Simulation summary

* aqueous conversion of [Ru(C6H6O7)(H2O)4]⁺ (octahedral, doublet, ligand bound by 1 alcohol O and 1 carboxyl O, protonated at carboxyl O ×2) to [Ru(C6H6O7)(H2O)3]⁺ (octahedral, doublet, ligand bound by 1 alcohol O and 2 carboxyl O, protonated at carboxyl O ×2), balanced by liquid water; ligand, in any protonation state: citrate: ωB97M-V/SMD//B3LYP-D4 with 12 explicit outer waters and a learned potential's vibrations (remark: not checked against measurements; unsure by about 10 kJ/mol) change in standard Gibbs free energy at 25 °C 0.0 kJ/mol
* aqueous conversion of [Sr(H2PO4)(H2O)7]⁺ (square antiprismatic, singlet, ligand bound by 1 phosphoryl O, protonated at phosphoryl O ×2) to [Sr(H2PO4)(H2O)8]⁺ (tricapped trigonal prismatic, singlet, ligand bound by 1 phosphoryl OH, protonated at coordinated phosphoryl O and phosphoryl O), balanced by liquid water; ligand, in any protonation state: phosphate: ωB97M-V/SMD//B3LYP-D4 with no outer waters (remark: not checked against measurements) change in standard Gibbs free energy at 25 °C 22.2 kJ/mol